## monoclinic C6H3F3 in C2/c, no. 15, at a pressure of 6 GPa
rVV10 results
frequency of the lowest Γ-point optical mode (negative values denote imaginary frequencies): 56.25 cm^-1

## BaYSe2F in P4/mmm
DFT-PBEsol results
frequency of the lowest Γ-point optical mode (negative values denote imaginary frequencies): 40.47 cm^-1
mean high-frequency relative permittivity: 5.851
isotropically averaged refractive index n(λ → ∞): 2.419

## tetragonal NiMo2 in I4/mcm, no. 140
PET-OMat-S (machine-learned potential) results
frequency of the lowest Γ-point optical mode (negative values denote imaginary frequencies): 136.4 cm^-1

## Re2SiGe in P21
DFT-PBEsol results
frequency of the lowest Γ-point optical mode (negative values denote imaginary frequencies): 110.6 cm^-1

## rhombohedral ZnCa2SO6 in R-3, no. 148
MACE-MPA-0 (machine-learned potential) results
frequency of the lowest Γ-point optical mode (negative values denote imaginary frequencies): 76.25 cm^-1

## WAu5 in P-62m
EAM (force field) results
frequency of the lowest Γ-point optical mode (negative values denote imaginary frequencies): 49.60 cm^-1

## tetragonal ordered Ta0.625Nb0.375 in P4/mmm, no. 123
SevenNet-l3i5 (machine-learned potential) results
frequency of the lowest Γ-point optical mode (negative values denote imaginary frequencies): 32.79 cm^-1

## KTiTe2 in R3m
DFT-PBEsol results
frequency of the lowest Γ-point optical mode (negative values denote imaginary frequencies): 93.12 cm^-1

## orthorhombic Ba4SrCaN2Bi2 in Cmmm, no. 65
DFT-PBEsol results
frequency of the lowest Γ-point optical mode (negative values denote imaginary frequencies): -31.56 cm^-1

## Gd4PtHg2Ga in Pmmm
DFT-PBEsol results
frequency of the lowest Γ-point optical mode (negative values denote imaginary frequencies): 14.02 cm^-1

## monoclinic C10H8As3O6V in C2, no. 5
rVV10 results
frequency of the lowest Γ-point optical mode (negative values denote imaginary frequencies): -104.3 cm^-1

## PAt3 in R-3
vdW-DF2 results
remark: doubtful: it relaxed to a cell whose proportions differ from the given one's by over 8%
frequency of the lowest Γ-point optical mode (negative values denote imaginary frequencies): 18.20 cm^-1

## hexagonal In4PdNi7 in P-6m2, no. 187
MACE-MPA-0 (machine-learned potential) results
frequency of the lowest Γ-point optical mode (negative values denote imaginary frequencies): -61.02 cm^-1

## tetragonal GaBiAg2S4 in I-42m, no. 121
MACE-MPA-0 (machine-learned potential) results
frequency of the lowest Γ-point optical mode (negative values denote imaginary frequencies): 37.98 cm^-1

## Zr2VRh3 in Immm
PET-OMat-S (machine-learned potential) results
frequency of the lowest Γ-point optical mode (negative values denote imaginary frequencies): 50.66 cm^-1

## orthorhombic Ti2PbBaO6 in Pmm2, no. 25
DFT (r2SCAN) results
frequency of the lowest Γ-point optical mode (negative values denote imaginary frequencies): -58.43 cm^-1

## hexagonal Kr in P6_3/mmc, no. 194, +1% strain applied along the [1-100] axis
HSE06+D3 results
frequency of the lowest Γ-point optical mode (negative values denote imaginary frequencies): 17.19 cm^-1

## monoclinic S2As2O9 in P2_1/c, no. 14, at a pressure of 0.5 GPa
r2SCAN+D3(BJ) results
frequency of the lowest Γ-point optical mode (negative values denote imaginary frequencies): 26.68 cm^-1

## tetragonal SnAgAu2 in P4/mmm, no. 123
DFT (r2SCAN) results
frequency of the lowest Γ-point optical mode (negative values denote imaginary frequencies): 51.72 cm^-1

## cubic SnPt2Mn in Fm-3m, no. 225
DFT-PBEsol results
frequency of the lowest Γ-point optical mode (negative values denote imaginary frequencies): 64.29 cm^-1

## SrHg2P2 in P-3m1
DFT-PBEsol results
frequency of the lowest Γ-point optical mode (negative values denote imaginary frequencies): 44.12 cm^-1

## GaAl4BAs6 in P3m1
PET-MAD-S 1.6 (machine-learned potential) results
frequency of the lowest Γ-point optical mode (negative values denote imaginary frequencies): 44.88 cm^-1

## monoclinic Ta2BaSb2O11 in Cm, no. 8
SevenNet-0 (machine-learned potential) results
frequency of the lowest Γ-point optical mode (negative values denote imaginary frequencies): -50.48 cm^-1

## CaSr2PdO5 in Immm
PET-MAD-S 1.6 (machine-learned potential) results
frequency of the lowest Γ-point optical mode (negative values denote imaginary frequencies): -349.7 cm^-1

## tetragonal AuNb8 in I4/mmm, no. 139
DFT-PBEsol results
frequency of the lowest Γ-point optical mode (negative values denote imaginary frequencies): 98.35 cm^-1

## tetragonal GaNi2Co in P4/mmm, no. 123, (001) plane strained biaxially by -3%
DFT (r2SCAN) results
frequency of the lowest Γ-point optical mode (negative values denote imaginary frequencies): 163.2 cm^-1

## HfZr3GeO10 in R3m
SevenNet-0 (machine-learned potential) results
frequency of the lowest Γ-point optical mode (negative values denote imaginary frequencies): -170.2 cm^-1

## tetragonal AuK5O2Se in P4/mmm, no. 123
MACE-MPA-0 (machine-learned potential) results
frequency of the lowest Γ-point optical mode (negative values denote imaginary frequencies): 59.63 cm^-1

## trigonal Ga2AlIn3P3Sb3 in P31m, no. 157
PET-MAD-S 1.6 (machine-learned potential) results
frequency of the lowest Γ-point optical mode (negative values denote imaginary frequencies): 52.82 cm^-1

## trigonal ZnHg5S2Te4 in P3m1, no. 156
SOGGA results
frequency of the lowest Γ-point optical mode (negative values denote imaginary frequencies): 13.54 cm^-1

## MoRuCoAl in Pmmm
DFT (LDA) results
frequency of the lowest Γ-point optical mode (negative values denote imaginary frequencies): 105.8 cm^-1

## trigonal Ca2OF2 in P-3m1, no. 164
DFT-PBEsol results
frequency of the lowest Γ-point optical mode (negative values denote imaginary frequencies): 155.1 cm^-1
mean high-frequency relative permittivity: 2.901
isotropically averaged refractive index n(λ → ∞): 1.703
birefringence n∥ − n⊥ relative to the optic axis: -0.069